DFT results

| crystal | space group | system | theory | frequency below which heat is carried (50%) [cm-1] | frequency below which heat is carried (90%) [cm-1] |
|---|---|---|---|---|---|
| Ba3Fe2TiO9 | P63mc | at 300 K | r2SCAN+U | 59 | 229 |
| InOBr | Pmmn | at 600 K | r2SCAN+rVV10 | 64 | 350 |
| potassium praseodymium telluride KPrTe$_4$ | P4/nbm | 300 K | r2SCAN+rVV10 | 32 | 77 |
| barium hafnium vanadium oxide Ba$_3$Hf$_2$VO$_9$ | C2/m | 300 K | r2SCAN+U | 73 | 249 |
| delafossite YbAgO$_2$ | - | 300 K | r²SCAN | 64 | 147 |
| CdIn$_4$As$_4$Se | R3m | 600 K | r2SCAN+rVV10 | 32 | 80 |
| huntite-type LaFe$_3$(BO$_3$)$_4$ | - | 600 K | r2SCAN+U | 91 | 257 |
| V2Si4O11 | P-1 | at 600 K | r2SCAN+U | 66 | 400 |
| TiGe2O6 | C2/c | at 300 K | r²SCAN | 77 | 262 |
| rubidium copper selenide RbCu$_3$Se$_2$ | P$\bar{3}$m1 | 300 K | r2SCAN+rVV10 | 34 | 83 |
| Cs4ZrO4 | P21/c | at 300 K | r2SCAN+rVV10 | 26 | 258 |
| calcium rhodium oxide Ca$_4$RhO$_6$ | R$\bar{3}$c | 600 K | r²SCAN | 87 | 286 |
| barium lanthanum manganese oxide Ba$_2$La$_2$Mn$_4$O$_{11}$ | Cmmm | 300 K | r2SCAN+U | 59 | 253 |
| epsilon-Cu$_{15}$Si$_4$ | - | 300 K | r²SCAN | 47 | 114 |
| tungsten germanide W$_5$Ge$_3$ | I4/mcm | 300 K | r²SCAN | 59 | 192 |
| molybdenum bromide MoBr$_3$ | P6$_3$/mcm | 600 K | r2SCAN+U+rVV10 | 48 | 212 |
| strontium nickel ruthenium oxide Sr$_6$NiRu$_2$O$_{12}$ | C2/m | 300 K | r2SCAN+U | 57 | 208 |
| SrTeO4 | Pbcn | at 600 K | r²SCAN | 50 | 272 |
| MgTi2O5 | Cmcm | at 300 K | r²SCAN | 92 | 460 |
| InGa3O6 | P-1 | at 600 K | r²SCAN | 64 | 196 |
| potassium praseodymium fluoride KPrF$_4$ | Pnma | 600 K | r²SCAN | 55 | 144 |
| nickel gallium sulfide NiGa$_2$S$_4$ | C2 | 600 K | r²SCAN | 55 | 121 |
| AgInSnS4 | Imma | at 600 K | r²SCAN | 29 | 127 |
| Zn$_2$Si$_2$AsP$_3$ | C2 | 600 K | r²SCAN | 48 | 100 |